DFT results

With r²SCAN, we obtain for Ca2MnSbO6 (space group C2/m) (remark: not the ground state) a ΔHf of -2.48 eV/atom. With HSE06, we obtain for Co3Pt2Cu2 (space group #12) (remark: doubtful: it includes the strain energy of another functional's geometry) a ΔHf of -0.18 eV/atom. Calculations on Sr2BiTaO6 (space group #225) with AM05 yield a ΔHf of -2.49 eV/atom. With PBEsol, we obtain for Mo4Co4SiGe3 (space group P-43m) a ΔHf of -0.13 eV/atom. Calculations on ScBi (scandium bismuthide) (space group #221) with PBEsol yield a ΔHf of -0.49 eV/atom. With rSCAN, we obtain for Sr2AgCuS2F2 (space group P-4m2) (remark: doubtful: it includes the strain energy of another functional's geometry) a ΔHf of -2.25 eV/atom. With LAK, we obtain for Ga2Al2N3P (space group #160) (remark: doubtful: it includes the strain energy of another functional's geometry) a ΔHf of -0.78 eV/atom. With PBEsol, we obtain for Sr2AsCl (space group #166) a ΔHf of -1.71 eV/atom. Calculations on Nb5CoSi2 (space group #115) with PET-OMat-S (machine-learned potential) yield a ΔHf of -0.28 eV/atom. With HSE06, we obtain for Ga8Pb (space group #139) a ΔHf of 0.09 eV/atom. Calculations on Ca3MgSi6 (space group Pm) with optB88-vdW (remark: doubtful: it includes the strain energy of another functional's geometry) yield a ΔHf of -0.14 eV/atom. With OFR2, we obtain for ordered In0.8Ga0.2Sb (space group #82) (remark: doubtful: it includes the strain energy of another functional's geometry) a ΔHf of -0.18 eV/atom. Calculations on C6HI2N3O6 (space group #5) with rVV10 yield a ΔHf of -0.08 eV/atom. Calculations on ReTe2 (rhenium ditelluride) (space group #187) with r²SCAN (remark: doubtful: it includes the strain energy of another functional's geometry) yield a ΔHf of 0.14 eV/atom. With HSE06, we obtain for IrNi6Cu (space group #123) a ΔHf of -0.01 eV/atom. Calculations on Pd3Sn (space group #225) with PBEsol yield a ΔHf of -0.48 eV/atom. Calculations on ZnFe2Se4 (space group C2/m) with PET-OMat-S (machine-learned potential) (remark: doubtful: it relaxed to a cell whose proportions differ from the given one's by over 8%) yield a ΔHf of -0.22 eV/atom. Calculations on La3Cu4Si4 (space group #217) with PBEsol yield a ΔHf of -0.44 eV/atom. With MACE-MPA-0 (machine-learned potential), we obtain for NbFeIr2 (space group #123) a ΔHf of -0.40 eV/atom. With rMS-RPBEl, we obtain for YW4Cu3O12 (space group #204) (remark: doubtful: it includes the strain energy of another functional's geometry) a ΔHf of -1.37 eV/atom. With PBEsol, we obtain for HfNb5WN7 (space group I4mm) a ΔHf of -1.18 eV/atom. With HSE06, we obtain for Sc2AlSi2 (space group Immm) a ΔHf of -0.76 eV/atom. Calculations on Pb4Sn2STe5 (space group #156) with r²SCAN yield a ΔHf of -0.44 eV/atom. Calculations on Cs2KRhF6 (space group #225) with LDA yield a ΔHf of -2.58 eV/atom.